Computed values

crystal & case & method & remark & result \\
\hline
clean Si(100)-p(2×2) asymmetric-dimer surface after addition of 13.5 F/nm² & one impact of a neutral 15 eV Ar atom, impinging normally, impact parameters 0.72 Å (F, 1.0 Å above the top) and 1.81 Å (Si, 0.2 Å below the top), slab 0 K & r2SCAN molecular dynamics & not checked against measurements; one trajectory, not a mean & count of broken slab bonds among the remaining atoms after relaxation 3; number of new bonds in the slab between the atoms that remain, after relaxing 2 \\
an extra B atom in amorphous TaN & mean over cells & r2SCAN on a learned potential's geometries & a learned potential made the glass; too high, as those sites weren't relaxed in DFT & median energy of metastable sites above the most stable site 2.98 eV \\
amorphous oxide of Ga and Zn in the atomic ratio 1:2 & O atom (of a hydroxyl; neighbours Zn at 2.06 Å (which has 4 O), Zn at 2.21 Å (4 O), Zn at 2.30 Å (5 O); H at 0.973 Å; 0.97 Å from the defect) at interstitial H (charge +1; as a hydroxyl; nearest metals Zn at 2.5 Å, Zn at 2.5 Å, Zn at 2.7 Å, Zn at 2.9 Å and Zn at 3.2 Å) & r2SCAN with a full core hole & such values missed their lab check; a learned potential made the glass; includes a lasting rearrangement of the glass & O K-edge NEXAFS onset shift referenced to the same atom without the defect 1.59 eV; shift of the intensity-weighted mean energy of the O K-edge absorption vs. the same atom with the defect absent 0.53 eV \\
pyridine adsorbed on Ge(111), with one H on each top Ge atom & adsorbed as the whole molecule, 0.80 per square nanometre & r2SCAN+rVV10 & not checked against measurements & electronic adsorption energy ΔE$_{ads}$, exothermic negative -0.30 eV \\